## F-43m AlP with [Te_P] = 1.5×10²¹ cm⁻³ (6.25% of P sites), periodically doped with neutral impurities, r2SCAN cell parameters from before doping, excluding SOC
LAK on r2SCAN geometries results
remark: not checked against measurements
dopant scattering potential for electrons (rms matrix element times cell volume, between states 1.15 Å⁻¹ apart and 0.00 eV from the band edge): 92 eV Å³

## Ia-3 phase of In2O3 with tantalum incorporated at 1.56% of its indium sites (4.8×10²⁰ dopants per cm³), uncharged dopants in a regular array, each next to 6 oxygen atoms, r2SCAN lattice as before doping, point symmetry 2 at the dopant, SOC ignored
TASK on r2SCAN geometries results
remark: not checked against measurements; another form is close in energy, and other methods may prefer it
dopant scattering potential for electrons (rms matrix element times cell volume, between states 0.54 Å⁻¹ apart and 0.99 eV from the band edge): 43 eV Å³

## cubic SrTiO3 (Pm-3m) containing 6.2×10²⁰ cm⁻³ substitutional Nb on Ti sites (3.7% site fraction), periodically doped with neutral impurities, r2SCAN cell parameters from before doping, excluding SOC
LAK on r2SCAN geometries results
remark: not checked against measurements; forms that distort the whole host were lower
dopant scattering potential for electrons (rms matrix element times cell volume, between states 0.54 Å⁻¹ apart and 0.04 eV from the band edge): 30 eV Å³

## α-Ga2O3:F (R-3c) with 1.04% of O replaced by F (6.5 × 10^20 cm^-3), periodically doped with neutral impurities, r2SCAN cell parameters from before doping, excluding SOC
r2SCAN results
remark: not checked against measurements
dopant scattering potential for electrons (rms matrix element times cell volume, between states 0.59 Å⁻¹ apart and 1.04 eV from the band edge): 42 eV Å³

## crystalline InGaZnO4 (R3m) containing 7.7×10²⁰ cm⁻³ of substitutional Lu on 6.25% of the In positions, crystalline, separate Ga and Zn layers, periodic dopants (q = 0), undoped r2SCAN cell, w/o SOC
r2SCAN results
remark: not checked against measurements
dopant scattering potential for electrons (rms matrix element times cell volume, between states 0.60 Å⁻¹ apart and 1.09 eV from the band edge): 38 eV Å³

## ZnO (P63mc) with As on 6.25% of the Zn sites (2.6×10²¹ cm⁻³), periodic array of neutral dopants, at the undoped r2SCAN lattice, site symmetry m, no spin-orbit coupling
TASK on r2SCAN geometries results
remark: not checked against measurements
dopant scattering potential for electrons (rms matrix element times cell volume, between states 0.60 Å⁻¹ apart and 1.05 eV from the band edge): 160 eV Å³

## cubic ZnS (F-43m) with Cl on 1.56% of the S sites (4.0×10²⁰ cm⁻³), periodic array of neutral dopants, at the undoped r2SCAN lattice, no spin-orbit coupling
r2SCAN results
remark: not checked against measurements
dopant scattering potential for electrons (rms matrix element times cell volume, between states 0.51 Å⁻¹ apart and 0.81 eV from the band edge): 100 eV Å³

## HfS2 (P-3m1) with V on 2.08% of the Hf sites (3.1×10²⁰ cm⁻³), bulk layered crystal, periodic array of neutral dopants, at the undoped r2SCAN+rVV10 lattice, no spin-orbit coupling
TASK on r2SCAN+rVV10 geometries results
remark: not checked against measurements
dopant scattering potential for electrons (rms matrix element times cell volume, between states 1.00 Å⁻¹ apart and 0.00 eV from the band edge): 29 eV Å³

## InAlP2 (P-4m2) with 6.25% of the P sites occupied by Se (1.4×10²¹ cm⁻³), ordered alloy, neutral dopants in a periodic supercell, undoped r2SCAN lattice parameters, without SOC
r2SCAN results
remark: not checked against measurements
dopant scattering potential for electrons (rms matrix element times cell volume, between states 1.11 Å⁻¹ apart and 0.14 eV from the band edge): 68 eV Å³

## α-Ga2O3:Zr (R-3c) with 1.56% of Ga replaced by Zr (6.5 × 10^20 cm^-3), periodically doped with neutral impurities, r2SCAN cell parameters from before doping, excluding SOC
r2SCAN results
remark: not checked against measurements
dopant scattering potential for electrons (rms matrix element times cell volume, between states 0.59 Å⁻¹ apart and 1.04 eV from the band edge): 25 eV Å³

## wurtzite CdS (P63mc) with an In-for-Cd substitution level of 1.39%, 2.8×10²⁰ per cm³, periodic dopant array, charge state q = 0, cell fixed to the undoped r2SCAN+rVV10 lattice, no SOC
TASK on r2SCAN geometries results
remark: not checked against measurements
dopant scattering potential for electrons (rms matrix element times cell volume, between states 0.31 Å⁻¹ apart and 0.46 eV from the band edge): 320 eV Å³

## 2H-stacked MoSe2 (P63/mmc) in which sulfur substitutes for 1% of the selenium atoms (impurity density 3.2×10²⁰ cm⁻³), bulk layered host at its undoped r2SCAN+rVV10 lattice constants, regularly spaced neutral dopants, without spin-orbit effects
TASK on r2SCAN+rVV10 geometries results
remark: not checked against measurements
dopant scattering potential for electrons (rms matrix element times cell volume, between states 0.76 Å⁻¹ apart and 0.00 eV from the band edge): 3 eV Å³

## 2H-WS2 (P63/mmc) with 6.25% of the S atoms replaced by I (2.3×10²¹ cm⁻³), bulk layered host at its undoped r2SCAN+rVV10 lattice constants, regularly spaced neutral dopants, without spin-orbit effects
LAK on r2SCAN+rVV10 geometries results
remark: not checked against measurements
dopant scattering potential for electrons (rms matrix element times cell volume, between states 1.14 Å⁻¹ apart and 0.01 eV from the band edge): 50 eV Å³

## α-Ga2O3 (R-3c) with Ce on 6.25% of the Ga sites (2.6×10²¹ cm⁻³), periodic array of neutral dopants, at the undoped r2SCAN lattice, no spin-orbit coupling
HSE06 on r2SCAN geometries results
remark: not checked against measurements
dopant scattering potential for electrons (rms matrix element times cell volume, between states 0.86 Å⁻¹ apart and 1.91 eV from the band edge): 32 eV Å³

## In2O3 (Ia-3) with Mn on 3.12% of the In sites (9.5×10²⁰ cm⁻³), periodic array of neutral dopants, site beside 6 O, at the undoped r2SCAN lattice, site symmetry 2, no spin-orbit coupling
r2SCAN results
remark: not checked against measurements; another form is close in energy, and other methods may prefer it
dopant scattering potential for electrons (rms matrix element times cell volume, between states 0.62 Å⁻¹ apart and 1.21 eV from the band edge): 43 eV Å³

## heavily P-doped GaN (P6₃mc) at a doping level of 6.1×10²⁰ cm⁻³ (1.39% of N replaced), periodically doped with neutral impurities, r2SCAN cell parameters from before doping, excluding SOC
r2SCAN results
remark: not checked against measurements
dopant scattering potential for electrons (rms matrix element times cell volume, between states 0.40 Å⁻¹ apart and 0.65 eV from the band edge): 27 eV Å³